First-principles data

* ordered TiRh₂Si₀.₅Ge₀.₅ in Cmmm: r2SCAN electronic density of states near the Fermi level (within about 0.2 eV) 0.371 states/eV per atom
* Cu₂YAs₂ in P3̄m1: r2SCAN electronic density of states near the Fermi level (within about 0.2 eV) 0.450 states/eV per atom, direction-averaged Drude plasma frequency 4.755 eV, intraband plasma frequency ωp (E ∥ ab) 4.750 eV, Drude ħω_p (c-axis component) 4.766 eV, directionally averaged resistivity–mean free path product 13.71 10⁻¹⁶ Ω m², product of resistivity and electron mean free path in the ab plane 13.97 10⁻¹⁶ Ω m²